Simulation summary

1. ZnIn2SiO6 [R-3, No. 148]: SevenNet-l3i5 (machine-learned potential) compression modulus 142 GPa
2. InGa3Sb4 [P-4m2, No. 115]: PBEsol compression modulus 49 GPa
3. BaLi2S2 [P-3m1, No. 164]: PET-OMAD-S+D3(BJ) (machine-learned potential) compression modulus 44 GPa
4. ScSr2NbO6 [P4/mmm, No. 123]: PBEsol compression modulus 162 GPa
5. AgInTe2 [R3m, No. 160]: MACE-MPA-0 (machine-learned potential) compression modulus 34 GPa [measured: AgInTe2 (chalcopyrite, I-42d): bulk modulus = 29.6 GPa]
6. ZnTiCTe [R3m]: PBE compression modulus 45 GPa
7. Cs2NaCrF6 [Fm-3m, No. 225]: MACE-MPA-0 (machine-learned potential) compression modulus 35 GPa
8. Co3PtSi4 [R3, No. 146]: GFN1-xTB (tight binding) compression modulus 146 GPa
9. AlB2P2As [P3m1, No. 156]: PBE compression modulus 111 GPa
10. Sr2MgB2S6 [C2/m, No. 12]: SevenNet-l3i5 (machine-learned potential) compression modulus 39 GPa
11. Zn2SeTe [P3m1]: PBE+D3(BJ) compression modulus 50 GPa
12. TiPtSi [F-43m, No. 216]: r2SCAN compression modulus 179 GPa
13. CoCuGa3 [P3m1, No. 156]: PET-OMat-S (machine-learned potential) compression modulus 111 GPa
14. C15 YAl2: PBEsol compression modulus 84 GPa [measured: bulk modulus = 80 GPa]
15. LiF [Fm-3m, No. 225]: PBEsol compression modulus 73 GPa [measured: bulk modulus = 67.1 GPa (rocksalt, 293 K)]
16. Ga2InSbAs2 [P3m1, No. 156]: PBEsol compression modulus 55 GPa
17. YBi2O4Cl [P4/mmm, No. 123]: PBEsol compression modulus 77 GPa
18. KBaI3 [R-3, No. 148]: PET-OMat-S+D3(BJ) (machine-learned potential) compression modulus 11 GPa
19. Hg2Zn2S3Se [P3m1]: Stillinger-Weber (force field) compression modulus 77 GPa
20. Th2AsO2I [P4mm, No. 99]: MACE-MPA-0 (machine-learned potential) compression modulus 100 GPa
21. GeSi4C5 [R3m, No. 160]: GFN1-xTB (tight binding) compression modulus 197 GPa
22. TiWO5 [Pmm2, No. 25]: SevenNet-0 (machine-learned potential) compression modulus 151 GPa
23. cubic SrHfO3 [Pm-3m, No. 221], at 12 GPa: SevenNet-l3i5 (machine-learned potential) compression modulus 214 GPa
24. Li2Mn2PAs [P4mm, No. 99]: MACE-MPA-0 (machine-learned potential) compression modulus 72 GPa
25. LuAlP2 [P3m1]: PBEsol compression modulus 68 GPa
26. antifluorite Mg2Si: PET-MAD-S 1.6+D3(BJ) (machine-learned potential) compression modulus 63 GPa [measured: bulk modulus = 55 GPa]
27. TiCoNiSi2 [I-4m2, No. 119]: PET-OMat-S (machine-learned potential) compression modulus 168 GPa
28. L12 Fe3Ga: PBEsol compression modulus 189 GPa
29. CdPbSSe [R3m, No. 160]: PET-OMAD-S (machine-learned potential) compression modulus 63 GPa
30. Al4Se3S [P3m1, No. 156], on the lattice of Ga4Se3S: PBE+D3(BJ) compression modulus 34 GPa
31. ZrSe2 [P-3m1, No. 164]: PBE+D3(BJ) compression modulus 36 GPa
32. fluorite-type PtGa2: PBE compression modulus 110 GPa